We ran PBEsol on HSE06 geometries on Cr substituting for Si in Si2N2O (Cmc2_1) (charge -1, spin 3/2, about C1 symmetry, nucleus: Si with 1 O at 1.64 Å and 3 N at 1.69 to 1.74 Å, 2.99 Å from the atom with the most spin) and found that its integrated spin magnetization in the atom's Voronoi volume is 0.013 electrons.
We ran PBE0-D3(BJ)/SMD//B3LYP-D4 with 12 explicit outer waters on the displacement of H2O from [Rh(NH3)5(H2O)]³⁺ by NH3 to form [Rh(NH3)6]³⁺ in aqueous solution (remark: the same calculation in ωB97M-V/SMD missed its lab check; the method's mean absolute error on like measurements is 3.3 log units) and found that its log₁₀ K_bind (25 °C) is 6.6.
We ran r2SCAN+rVV10 on a T-phase (P42/nmc) Hf0.5Zr0.5O2 (112) film with 8 layers of metal ions and vacuum on both sides (indices in the a, b, c = 3.6, 3.6, 5.2 Å setting, Hf/Zr alternating plane by plane, after adsorption of 2 H2O per side per 37 Å² cell) (remark: not checked against measurements; it may have no barrier to the lower form; sensitive to the arrangement of H; only metastable) and found that its distance between cation planes 1 and 2, counting from the side with the higher vacuum potential is 1.693 angstrom, its distance between cation planes 2 and 3, counting from the side with the higher vacuum potential is 1.912 angstrom, its distance between cation planes 3 and 4, counting from the side with the higher vacuum potential is 1.786 angstrom, its distance between cation planes 4 and 5, counting from the side with the higher vacuum potential is 1.828 angstrom, its distance between cation planes 5 and 6, counting from the side with the higher vacuum potential is 1.801 angstrom and its distance between cation planes 6 and 7, counting from the side with the higher vacuum potential is 1.888 angstrom.
When substitutional Al on the Se site in freestanding InSe monolayer is calculated with rev-vdW-DF2 (remark: not checked against measurements), the E_form⁰ with respect to fcc Al and solid Se is 2.93 eV.